B diffusion along the Σ7 (321)[-111] symmetric tilt grain boundary in fcc Ir was studied in RPBE (remark: the same calculation in r2SCAN missed its lab check), where its barrier to interstitial diffusion of B along [-111] equals 0.87 eV and its barrier to interstitial diffusion of B along [1-45] equals 1.69 eV.

B diffusion along the fcc Cu Σ3[1-10](111) STGB was studied in RPBE (remark: the same calculation in r2SCAN missed its lab check), where its barrier to interstitial diffusion of B along [1-10] equals 0.69 eV and its barrier to interstitial diffusion of B along [11-2] equals 0.69 eV.